Simulation summary

Fe4Mn (space group I4/mmm), (001) surface plane, film thickness 21.0 Å
functional: PBEsol+DMFT
maximum long-time d-shell magnetic moment in the paramagnetic phase: 2.618 μB
instantaneous d-shell moment (maximum over sites): 2.820 μB

Ca2CrNbO6 (space group P2_1/c), (010) surface plane, film thickness 8.2 Å
functional: PBEsol+DMFT
remark: not the ground state
maximum long-time d-shell magnetic moment in the paramagnetic phase: 2.897 μB
instantaneous d-shell moment (maximum over sites): 3.042 μB

CoF6Tl (space group R-3)
functional: PBEsol+DMFT
maximum long-time d-shell magnetic moment in the paramagnetic phase: 3.807 μB
instantaneous d-shell moment (maximum over sites): 3.830 μB

Ni4Pt5 (space group C2/m), (001) surface plane, film thickness 7.6 Å
functional: PBEsol+DMFT
maximum long-time d-shell magnetic moment in the paramagnetic phase: 0.586 μB
instantaneous d-shell moment (maximum over sites): 1.071 μB
mass enhancement m*/m: 1.822

Co (space group Fm-3m), substitutional antimony, 1-in-27 replacement
functional: PBEsol+DMFT
maximum long-time d-shell magnetic moment in the paramagnetic phase: 0.868 μB
instantaneous d-shell moment (maximum over sites): 1.660 μB

Co6MnP4 (space group P-6m2)
functional: PBEsol+DMFT
maximum long-time d-shell magnetic moment in the paramagnetic phase: 3.556 μB
instantaneous d-shell moment (maximum over sites): 3.705 μB

MoTe8Ti2Zr (space group P2/m)
functional: PBEsol+DMFT
remark: not the ground state
maximum long-time d-shell magnetic moment in the paramagnetic phase: 1.231 μB
instantaneous d-shell moment (maximum over sites): 2.169 μB

Al2Ga2Mn3 (space group C2/m), (100) surface plane, film thickness 8.1 Å
functional: PBEsol+DMFT
maximum long-time d-shell magnetic moment in the paramagnetic phase: 3.459 μB
instantaneous d-shell moment (maximum over sites): 3.609 μB

CuGaMn4Se8 (space group I-4m2)
functional: PBEsol+DMFT
maximum long-time d-shell magnetic moment in the paramagnetic phase: 3.691 μB
instantaneous d-shell moment (maximum over sites): 3.853 μB

MgTaRuCo (space group F-43m)
functional: PBEsol+DMFT
maximum long-time d-shell magnetic moment in the paramagnetic phase: 0.092 μB
instantaneous d-shell moment (maximum over sites): 1.403 μB

FeRh2Ge, (100) film, about 8 Å thick (on the ordered crystal's own axes), with Mn for the outermost Fe
functional: PBEsol+DMFT
maximum long-time d-shell magnetic moment in the paramagnetic phase: 4.080 μB
instantaneous d-shell moment (maximum over sites): 4.157 μB

CsF3Ni (space group R3m), manganese at the nickel position (site 1 of 2), 1-in-6 replacement
functional: PBEsol+DMFT
maximum long-time d-shell magnetic moment in the paramagnetic phase: 4.893 μB
instantaneous d-shell moment (maximum over sites): 4.903 μB

Al2Ru (space group Fddd), lutetium at the ruthenium position, 1-in-8 replacement
functional: PBEsol+DMFT
maximum long-time d-shell magnetic moment in the paramagnetic phase: 0.068 μB
instantaneous d-shell moment (maximum over sites): 1.431 μB

VSe2H (space group R3m)
functional: PBEsol+DMFT
maximum long-time d-shell magnetic moment in the paramagnetic phase: 0.082 μB
instantaneous d-shell moment (maximum over sites): 1.760 μB

InNiO3 (space group Pnma)
functional: PBEsol+DMFT
maximum long-time d-shell magnetic moment in the paramagnetic phase: 0.696 μB
instantaneous d-shell moment (maximum over sites): 1.394 μB
mass enhancement m*/m: 2.817

Mn2Rh3Sb (space group P-3m1), (10-10) surface, 15.0 Å film
functional: PBEsol+DMFT
maximum long-time d-shell magnetic moment in the paramagnetic phase: 4.202 μB
instantaneous d-shell moment (maximum over sites): 4.269 μB

RuTa5 (space group Cmmm), (010) surface plane, film thickness 6.8 Å
functional: PBEsol+DMFT
maximum long-time d-shell magnetic moment in the paramagnetic phase: 0.112 μB
instantaneous d-shell moment (maximum over sites): 1.525 μB
mass enhancement m*/m: 1.032

PdSi2Ti2 (space group P4/mbm)
functional: PBEsol+DMFT
maximum long-time d-shell magnetic moment in the paramagnetic phase: 0.123 μB
instantaneous d-shell moment (maximum over sites): 1.647 μB
mass enhancement m*/m: 1.185

Cr2NPtW (space group P4/mmm), neutral platinum vacancy defect, 40-site supercell
functional: PBEsol+DMFT
maximum long-time d-shell magnetic moment in the paramagnetic phase: 2.041 μB
instantaneous d-shell moment (maximum over sites): 2.756 μB

Cr2FeNRh (space group P4/mmm)
functional: PBEsol+DMFT
maximum long-time d-shell magnetic moment in the paramagnetic phase: 0.780 μB
instantaneous d-shell moment (maximum over sites): 2.194 μB

PtMn (space group P4/mmm), Si substituting for Pt, 1 in 16
functional: PBEsol+DMFT
maximum long-time d-shell magnetic moment in the paramagnetic phase: 3.707 μB
instantaneous d-shell moment (maximum over sites): 3.846 μB

AsCoFe (space group P31m)
functional: PBEsol+DMFT
maximum long-time d-shell magnetic moment in the paramagnetic phase: 1.850 μB
instantaneous d-shell moment (maximum over sites): 2.340 μB

AlCuRhSc (space group F-43m)
functional: PBEsol+DMFT
maximum long-time d-shell magnetic moment in the paramagnetic phase: 0.058 μB
instantaneous d-shell moment (maximum over sites): 1.150 μB
mass enhancement m*/m: 1.036

ScCr2Ga4 (space group I4/mmm), (101) surface, 11.8 Å film
functional: PBEsol+DMFT
remark: doubtful: the result may owe much to the strain of another method's geometry
maximum long-time d-shell magnetic moment in the paramagnetic phase: 3.863 μB
instantaneous d-shell moment (maximum over sites): 4.037 μB

Fe3Si (space group P6_3/mmc), (0001) surface plane, film thickness 8.1 Å
functional: PBEsol+DMFT
maximum long-time d-shell magnetic moment in the paramagnetic phase: 1.513 μB
instantaneous d-shell moment (maximum over sites): 2.205 μB
mass enhancement m*/m: 3.128

HfFeGa5 (space group P4/mmm)
functional: PBEsol+DMFT
maximum long-time d-shell magnetic moment in the paramagnetic phase: 0.230 μB
instantaneous d-shell moment (maximum over sites): 1.698 μB
mass enhancement m*/m: 1.215

FeCoPt2 (space group Cm)
functional: PBEsol+DMFT
maximum long-time d-shell magnetic moment in the paramagnetic phase: 2.539 μB
instantaneous d-shell moment (maximum over sites): 2.792 μB

NbO (space group Pm-3m)
functional: PBEsol+DMFT
maximum long-time d-shell magnetic moment in the paramagnetic phase: 0.088 μB
instantaneous d-shell moment (maximum over sites): 1.579 μB

dittmarite-type H2KNiO5P, (100) surface plane, film thickness 8.3 Å
functional: PBEsol+DMFT
maximum long-time d-shell magnetic moment in the paramagnetic phase: 1.883 μB
instantaneous d-shell moment (maximum over sites): 1.914 μB

Co3Al4 (space group R-3m), (10-11) surface, 6.8 Å film
functional: PBEsol+DMFT
maximum long-time d-shell magnetic moment in the paramagnetic phase: 0.739 μB
instantaneous d-shell moment (maximum over sites): 1.463 μB
mass enhancement m*/m: 2.014

Cr2NiTe4 (space group I4_1/amd), manganese at the chromium position, 1-in-8 replacement
functional: PBEsol+DMFT
maximum long-time d-shell magnetic moment in the paramagnetic phase: 3.220 μB
instantaneous d-shell moment (maximum over sites): 3.462 μB

SrFeB (space group P4/nmm)
functional: PBEsol+DMFT
maximum long-time d-shell magnetic moment in the paramagnetic phase: 0.573 μB
instantaneous d-shell moment (maximum over sites): 1.747 μB